Calculated properties

| compound | space group | method | remark | formation energy [eV/atom] | measured |
|---|---|---|---|---|---|
| HfMn3CuZn | R3m | r²SCAN | doubtful: a missing or small moment may come from starting with too little spin, or none | 0.2 | - |
| calcium magnesium silicide (CaMgSi) | P6₃mc | r²SCAN | - | -0.4 | - |
| CsH₂N | P1 | RPA@r²SCAN | - | -0.3 | CsH2N (tetragonal, P4/nmm): formation enthalpy = -119 kJ/mol |
| In3GaAsSb3 | R3m | HSE06 | - | -0.2 | - |
| Ga₅In₂P₃As₄ | R3m | HSE06 | doubtful: it includes the strain energy of another functional's geometry | -0.4 | - |
| intermetallic SrAg₅ | F4̄3m | PET-OMat-S (machine-learned potential) | - | -0.2 | - |
| titanium tantalum vanadium carbide (Ti₄TaV₃C₄) | R3m | PET-OMAD-S (machine-learned potential) | - | -0.6 | - |
| Al₃As₂Sb | Cmc2₁ | PET-OMAD-S (machine-learned potential) | - | -0.3 | - |
| magnesium cadmium telluride (Mg₅CdTe₆) | Pm | PBEsol | - | -0.8 | - |
| rhodium silver antimonide (Rh₃Ag₂Sb) | P3̄m1 | PBEsol | - | 0.0 | - |
| tin niobium telluride (Sn₂NbTe₂) | I4/mmm | LDA | - | -0.1 | - |
| YMgSiGe₂ | P3m1 | MACE-MPA-0 (machine-learned potential) | - | -0.3 | - |
| Cu₂SrGeP | I4mm | HSE06 | doubtful: it includes the strain energy of another functional's geometry | -0.5 | - |
| In₂Ag₂TeSe₃ | C2 | r²SCAN | - | -0.5 | - |
| calcium palladium nitride (CaPdN) | P4/mmm | rev-vdW-DF2 | - | -0.7 | - |
| indium gallium antimonide (In₃Ga₂Sb₅) | R3m | r²SCAN | - | -0.2 | - |
| beryllium osmium silicide (BeOsSi) | I4mm | TM | - | -0.6 | - |
| In₃Tl₂Br₃I₂ | C2/m | OFR2 | doubtful: it includes the strain energy of another functional's geometry | -0.8 | - |
| Zr₆CSb | R3̄ | vdW-DF-cx | - | -0.4 | - |
| intermetallic CoInSn₄ | P4/mmm | HSE06 | doubtful: it includes the strain energy of another functional's geometry | 0.2 | - |
| scandium indium nitride (ScInN₂) | P4/nmm | HSE06 | doubtful: it includes the strain energy of another functional's geometry | -0.9 | - |
| PbSi₄O₉ | C2 | PBEsol | - | -2.6 | - |
| HfSiCSn | P3m1 | PBEsol | - | 0.5 | - |
| WVSe₃Te | P3m1 | rVV10 | - | -0.4 | - |
| Sn₂OFI | Cmme | SevenNet-l3i5+D3(BJ) (machine-learned potential) | - | -1.5 | - |
| HgCd₃Sb₄AsP₃ | Cm | r²SCAN | - | 0.2 | - |
| Sn₂Ge₂STeSe₂ | Pm | rVV10 | - | -0.3 | - |
| intermetallic Nb₄WMo | P3̄m1 | MACE-MPA-0 (machine-learned potential) | - | 0.0 | - |
| GaAlIn₂P₂Sb₂ | Pm | r²SCAN | - | -0.3 | - |
| Mg6Ga3SiGe2 | C2 | r²SCAN | - | -0.2 | - |
| intermetallic TaIr₂Ga | P4/mmm | HSE06 | doubtful: it includes the strain energy of another functional's geometry | -0.8 | - |
| intermetallic AlPt₂In | Pmm2 | SCAN | doubtful: it includes the strain energy of another functional's geometry | -0.8 | - |